Simulation summary

When $\mathrm{V_{Ti}}^{×}$ (3-fold site) in Ti$_{4}$ZnN$_{2}$ (No. 63) (42-atom cell, from the pure elements) is calculated with DFT (r2SCAN), the defect formation enthalpy ΔH$_{f}$ is 3.17 eV.

We ran DFT (r2SCAN) on $\mathrm{V_{Sc}}^{×}$ (next to 6 Ga and 1 Ge) in Sc$_{4}$Ga$_{3}$Ge (No. 25) (32-atom cell, from the pure elements) and found that its defect formation enthalpy ΔH$_{f}$ is 3.28 eV.

We ran DFT (r2SCAN) on $\mathrm{V_{B}}^{×}$ (site 2 of 2) in Cd$_{5}$B$_{3}$O$_{9}$F (No. 8) (36-atom cell, from the pure elements) (remark: doubtful: it includes the strain energy of another functional's geometry) and found that its defect formation enthalpy ΔH$_{f}$ is 8.43 eV.

We ran WC on $\mathrm{Au_{Cu}}^{×}$ in LaAuCu$_{4}$ (No. 216) (24-atom cell, from the pure elements) (remark: doubtful: it includes the strain energy of another functional's geometry) and found that its defect formation enthalpy ΔH$_{f}$ is -0.52 eV.

When $\mathrm{Ta_{Nb}}^{×}$ (site 4 of 5) in TaNb$_{5}$As$_{2}$P$_{4}$ (No. 8) (36-atom cell, from the pure elements) is calculated with DFT-PBEsol, the defect formation enthalpy ΔH$_{f}$ is 0.20 eV.

When $\mathrm{Y_{Zn}}^{×}$ in YSc$_{2}$Zn (No. 123) (32-atom cell, from the pure elements) is calculated with r2SCAN+SOC (remark: doubtful: it includes the strain energy of another functional's geometry), the defect formation enthalpy ΔH$_{f}$ is 1.86 eV.

When $\mathrm{O_{i}}^{×}$ in Ni$_{7}$Zn (No. 225) (32-atom cell, Ni-rich) is calculated with DFT (r2SCAN) (remark: doubtful), the defect formation enthalpy ΔH$_{f}$ is 0.16 eV.

We ran DFT (r2SCAN) on $\mathrm{V_{Zn}}^{×}$ (next to 2 Co and 8 Zn) in MgCoZn$_{11}$ (No. 2) (26-atom cell, from the pure elements) and found that its defect formation enthalpy ΔH$_{f}$ is 0.71 eV.

We ran r2SCAN+rVV10 on $\mathrm{Co_{Zr}}^{×}$ in Zr$_{4}$Co$_{7}$Ge$_{6}$ (No. 229) (34-atom cell, from the pure elements) (remark: doubtful: it includes the strain energy of another functional's geometry) and found that its defect formation enthalpy ΔH$_{f}$ is 3.19 eV.

When a neutral H interstitial in CrI3 (P-31m) (24-atom cell, Cr-rich) is calculated with r2SCAN+D3(BJ), the defect formation enthalpy ΔH$_{f}$ is 1.25 eV.

We ran PET-MAD-S 1.6 (machine-learned potential) on a neutral Li vacancy in LiCaSb (Pnma) (24-atom cell, from the pure elements) and found that its defect formation enthalpy ΔH$_{f}$ is 1.48 eV.

When $\mathrm{V_{Ge}}^{×}$ in Zr$_{4}$NiGe (No. 97) (24-atom cell, from the pure elements) is calculated with DFT (r2SCAN), the defect formation enthalpy ΔH$_{f}$ is 3.55 eV.

We ran DFT (LDA) on $\mathrm{As_{N}}^{×}$ in In$_{4}$NP$_{2}$As (No. 6) (32-atom cell, from the pure elements) (remark: doubtful: it includes the strain energy of another functional's geometry) and found that its defect formation enthalpy ΔH$_{f}$ is -1.56 eV.

We ran DFT (r2SCAN) on $\mathrm{V_{Si}}^{×}$ (site 4 of 5) in Ge$_{9}$Si$_{5}$ (No. 8) (42-atom cell, Si-rich) and found that its defect formation enthalpy ΔH$_{f}$ is 3.52 eV.

We ran PET-OMAD-S (machine-learned potential) on $\mathrm{Bi_{Te}}^{×}$ in Y$_{4}$GeBi$_{2}$Te (No. 10) (32-atom cell, from the pure elements) and found that its defect formation enthalpy ΔH$_{f}$ is 1.33 eV.

We ran PET-OMat-S (machine-learned potential) on $\mathrm{v_{Se}}^{×}$ (next to 1 Ga and 3 Mn) in Mn$_{3}$GaVSe$_{8}$ (No. 160) (26-atom cell, from the pure elements) and found that its defect formation enthalpy ΔH$_{f}$ is 1.83 eV.